First-principles data

## Sn₂Mn₂Cu (Pmma)
TM results
density of states within about 0.4 eV of the Fermi level: 0.611 states/eV per atom
spin polarisation near the Fermi level: -23.12 %
largest spin moment on one atom: 3.085 μB

## ordered Cd₀.₄Hg₀.₆S₀.₂Te₀.₈(010) surface (Cm), 4.5 Å film
r2SCAN meta-GGA results
mean distance to the nearest neighbour: 2.656 Å
distance between the film's outermost nuclei: 3.257 Å
shortest distance between two atoms: 2.480 Å

## MoTiW₂Si₄ (Pmm2)
r2SCAN meta-GGA results
density of states within about 0.4 eV of the Fermi level: 0.461 states/eV per atom

## ferroelectric LiNbO3 (R3c), Ir substituting for Nb, 1 in 8
r²SCANh results
remark: doubtful: the run may have ended in a false, metastable or unconverged electronic or spin state
calculated widest gap near the Fermi level: 1.472 eV
calculated gap between filled and empty levels: 0.000 eV
measured: undoped LiNbO3 (R3c): band gap = 4.0 eV (approximate value)

## W2MoS4Te2, neutral Mo-on-Te antisite (next to 1 Mo and 2 W) in a sheet, 27-atom cell
GW (G0W0 from r²SCAN) results
calculated widest gap near the Fermi level: 1.236 eV
calculated gap between filled and empty levels: 1.236 eV

## hcp nickel(101̄1) surface (P6₃/mmc), 5.6 Å film
DFT (PBEsol) results
surface energy: 2.41 J/m²
measured: Ni (Fm-3m): mean surface energy = 2.3 J/m²

## Mn2Pd9Al (P4/mmm), neutral Pd vacancy (site 2 of 4), 48-atom cell
r2SCAN meta-GGA results
density of states within about 0.4 eV of the Fermi level: 0.719 states/eV per atom
spin polarisation near the Fermi level: -10.79 %
net spin moment of the cell: 38.26 μB
largest spin moment on one atom: 4.268 μB

## Fe₃CrSb₄ (P3̄m1)
PBEsol+DMFT results
largest lasting moment of a d shell in the paramagnet: 3.506 μB
largest instantaneous moment of a d shell: 3.731 μB

## Cd₃Pb₄S₅Te₂ (P1), point defect V_{Pb}⁰ (site 1 of 4), 28-atom cell, from the pure elements
DFT-LDA results
remark: doubtful: it includes the strain energy of another functional's geometry
defect formation energy: 2.00 eV

## Sn3PtS7Se (Cm)
DD-r²SCANH results
calculated widest gap near the Fermi level: 1.844 eV
calculated gap between filled and empty levels: 1.844 eV

## InAl2P2Sb (Imm2), (100) surface, 12.3 Å film
DFT-LDA results
electron affinity: 4.49 eV

## Pd₈NbTi₂(001) surface (C2/m), 12.0 Å film
HSE06 hybrid DFT results
work function: 4.04 eV

## AlSr₂O₄ (I4/mmm)
HSE06 hybrid DFT results
remark: doubtful: it includes the strain energy of another functional's geometry
energy of formation: -2.60 eV per atom

## Ga₆AuCa (P4/mmm), point defect Li_{Au}, 1 in 4
HSE06 hybrid DFT results
density of states within about 0.4 eV of the Fermi level: 0.246 states/eV per atom

## Pd₆ScLa (P4/mmm), point defect V_{La}⁰, 32-atom cell
HSE06 hybrid DFT results
density of states within about 0.4 eV of the Fermi level: 0.314 states/eV per atom

## ordered Ba₀.₅Ca₀.₅N₂ (C2), point defect C_{N} (site 2 of 2), 1 in 16
MGGAC results
density of states within about 0.4 eV of the Fermi level: 0.436 states/eV per atom

## ScRu6P4 (P-6m2)
r²SCAN-L results
density of states within about 0.4 eV of the Fermi level: 0.479 states/eV per atom

## AuPd₄ (Immm), point defect V_{Pd}⁰ (next to 1 Au and 11 Pd), 35-atom cell
HSE06 hybrid DFT results
density of states within about 0.4 eV of the Fermi level: 1.010 states/eV per atom

## Ga₂Ba₆O (P2₁/c), point defect Cs_{Ba} (site 1 of 3), 1 in 24
r2SCAN meta-GGA results
lattice constant a: 7.796 Å
lattice constant b: 8.359 Å
lattice constant c: 13.44 Å
mean distance from the doped site to its nearest neighbour: 3.257 Å
change in volume per atom: 1.560 %

## TlLu₂F₇(100) surface (Cmmm), 10.3 Å film
HISS results
calculated band gap: 6.84 eV

## AgCu2 (Fd-3m)
HSE06 hybrid DFT results
density of states within about 0.4 eV of the Fermi level: 0.238 states/eV per atom

## SrY2Al9 (R-3m)
r2SCAN meta-GGA results
lattice constant a: 5.653 Å
lattice constant c: 26.31 Å

## MgCa₂BaSe₄ (Cmcm), point defect I_{Se} (next to 2 Mg), 6.25% I
r2SCAN meta-GGA results
lattice constant a: 4.299 Å
lattice constant b: 14.52 Å
lattice constant c: 14.72 Å
mean distance from the doped site to its 2 nearest neighbours: 2.825 Å
change in volume per atom: 1.618 %

## Cu₂AgPt(112̄0) surface (R3̄m), 5.4 Å film
r2SCAN meta-GGA results
remark: doubtful
density of states within about 0.2 eV of the Fermi level: 0.407 states/eV per atom